DFT results

O vacancy near the interface of SiO2 on the polar faces of GaN, 2.8 Å into the amorphous SiO2 from interface 2, the N face, (000-1), of GaN against SiO2, total charge 0, reaction: Si-Si + H2 → Si-H + H-Si
functional: r2SCAN + harmonic transition-state theory
remark: one path at one site in one model; only H's modes are counted; no tunnelling; not checked against measurements
ratio of forward rate constants for H and D, kf(H)/kf(D), at 125 °C: 1.5
ratio of forward rate constants for H and D, kf(H)/kf(D), at 400 °C: 1.7
kH/kD for the reverse reaction at 125 °C: 2.7
kH/kD for the reverse reaction at 400 °C: 1.9

near-interface Si-O bond in amorphous SiO2/β-Ga2O3(-201), 1.7 Å into the amorphous SiO2 from interface 1, total charge 0, reaction: Si-O + H2 → Si-H + H-O
functional: r2SCAN + harmonic transition-state theory
remark: one path at one site in one model; the bonds that change differ from those named; an end point may not be fully relaxed; more than one step, with one saddle converged; the reactants have a lower arrangement; only H's modes are counted; no tunnelling; not checked against measurements
ratio of forward rate constants for H and D, kf(H)/kf(D), at 125 °C: 1.6
ratio of forward rate constants for H and D, kf(H)/kf(D), at 400 °C: 1.8

In dangling-bond defect (two In–P back bonds, one In–O) in the interfacial region of Al2O3 on In-terminated InP(001), 0.5 Å into the InP from interface 1, the upper cation-terminated (001) face of InP against Al2O3, total charge -1, reaction: In-H + H in a bond of the channel → bare In + H2
functional: r2SCAN + harmonic transition-state theory
remark: one path at one site in one model; the bonds that change differ from those named; only H's modes are counted, with one too many at the saddle; no tunnelling; not checked against measurements
ratio of forward rate constants for H and D, kf(H)/kf(D), at 125 °C: 2.3
ratio of forward rate constants for H and D, kf(H)/kf(D), at 400 °C: 1.5
kH/kD for the reverse reaction at 125 °C: 2.8
kH/kD for the reverse reaction at 400 °C: 1.9